Computed values

| compound | symmetry | method | result |
|---|---|---|---|
| Cu4Zn4Ga | I4/mmm, tetragonal | r2SCAN | interband ε2 (0.5 eV) 25; interband ε2 (0.75 eV) 15; interband ε2 (1 eV) 14; interband ε2 (1.25 eV) 19; interband ε2 (1.5 eV) 20; interband ε2 (2 eV) 16 |
| BaIn6Bi2 | P4/mmm, tetragonal | r2SCAN+rVV10 | interband ε2 (0.5 eV) 86; interband ε2 (0.75 eV) 76; interband ε2 (1 eV) 60; interband ε2 (1.25 eV) 52; interband ε2 (1.5 eV) 45; interband ε2 (2 eV) 27 |
| CaAgGa | Imm2, orthorhombic | r2SCAN | interband ε2 (3 eV) 7.8; interband ε2 (5 eV) 4.6 |
| Zn3Al5 | P-1 | r2SCAN | interband ε2 (3 eV) 7.4; interband ε2 (5 eV) 1.5 |
| BaMgSb2 | I4/mmm, tetragonal | r2SCAN+rVV10 | interband ε2 (3 eV) 10; interband ε2 (5 eV) 8.8 |
| Y2Cu7Al | P-4m2, tetragonal | r2SCAN | interband ε2 (3 eV) 7.5; interband ε2 (5 eV) 6.3 |
| NbIrZn | P-62m, hexagonal | r2SCAN | interband ε2 (0.5 eV) 53; interband ε2 (0.75 eV) 35; interband ε2 (1 eV) 17; interband ε2 (1.25 eV) 19; interband ε2 (1.5 eV) 30; interband ε2 (2 eV) 29 |
| Ti3WC4 | I4/mmm, tetragonal | r2SCAN | interband ε2 (0.5 eV) 50; interband ε2 (0.75 eV) 35; interband ε2 (1 eV) 13; interband ε2 (1.25 eV) 9.5; interband ε2 (1.5 eV) 8.7; interband ε2 (2 eV) 9.5 |
| Ca3Pd4Ga2 | C2/m, monoclinic | r2SCAN | interband ε2 (3 eV) 5.9; interband ε2 (5 eV) 4.7 |
| Y3CuGa3Si2 | P-62m, hexagonal | r2SCAN | interband ε2 (0.5 eV) 33; interband ε2 (0.75 eV) 23; interband ε2 (1 eV) 38; interband ε2 (1.25 eV) 37; interband ε2 (1.5 eV) 31; interband ε2 (2 eV) 22 |
| Ta2Ni9Ga | P4/mmm, tetragonal | r2SCAN | interband ε2 (0.5 eV) 22; interband ε2 (0.75 eV) 28; interband ε2 (1 eV) 42; interband ε2 (1.25 eV) 49; interband ε2 (1.5 eV) 60; interband ε2 (2 eV) 34 |
| Sc8CP3Se4 | R-3m, rhombohedral | r2SCAN | interband ε2 (3 eV) 8.1; interband ε2 (5 eV) 10 |
| Mn2FeGe | P4/mmm, tetragonal | r2SCAN | interband ε2 (0.5 eV) 38; interband ε2 (0.75 eV) 49; interband ε2 (1 eV) 43; interband ε2 (1.25 eV) 39; interband ε2 (1.5 eV) 31; interband ε2 (2 eV) 26 |
| MnRuRhGa | F-43m, cubic | r2SCAN | interband ε2 (0.5 eV) 37; interband ε2 (0.75 eV) 32; interband ε2 (1 eV) 39; interband ε2 (1.25 eV) 31; interband ε2 (1.5 eV) 31; interband ε2 (2 eV) 23 |
| rock-salt GaTe | Fm-3m | r2SCAN | interband ε2 (0.5 eV) 0.00; interband ε2 (0.75 eV) 0.00; interband ε2 (1 eV) 0.00; interband ε2 (1.25 eV) 0.13; interband ε2 (1.5 eV) 2.2; interband ε2 (2 eV) 26 |
| rutile MoO2 | P42/mnm, tetragonal | r2SCAN+U | interband ε2 (3 eV) 0.78; interband ε2 (5 eV) 4.5 |
| Fe8Co | I4/mmm, tetragonal | r2SCAN | interband ε2 (0.5 eV) 26; interband ε2 (0.75 eV) 17; interband ε2 (1 eV) 18; interband ε2 (1.25 eV) 19; interband ε2 (1.5 eV) 19; interband ε2 (2 eV) 19 |
| Hf3Pt4Zn2 | C2/m | r2SCAN | interband ε2 (3 eV) 11; interband ε2 (5 eV) 13 |
| ScHf2N2 | Immm | r2SCAN | interband ε2 (0.5 eV) 29; interband ε2 (0.75 eV) 24; interband ε2 (1 eV) 20; interband ε2 (1.25 eV) 17; interband ε2 (1.5 eV) 14; interband ε2 (2 eV) 11 |
| PdPtIn | C2/m | r2SCAN | interband ε2 (3 eV) 11; interband ε2 (5 eV) 7.1 |
| Ru2NbAl | Fm-3m, cubic | r2SCAN | interband ε2 (3 eV) 36; interband ε2 (5 eV) 14 |
| Ag7Al | P4/mmm, tetragonal | r2SCAN | interband ε2 (0.5 eV) 83; interband ε2 (0.75 eV) 29; interband ε2 (1 eV) 17; interband ε2 (1.25 eV) 12; interband ε2 (1.5 eV) 8.3; interband ε2 (2 eV) 2.6 |
| ScMnZn4 | F-43m, cubic | r2SCAN | interband ε2 (3 eV) 12; interband ε2 (5 eV) 11 |
| Hf3Fe2In3 | P-62m, hexagonal | r2SCAN | interband ε2 (0.5 eV) 65; interband ε2 (0.75 eV) 44; interband ε2 (1 eV) 33; interband ε2 (1.25 eV) 28; interband ε2 (1.5 eV) 29; interband ε2 (2 eV) 21 |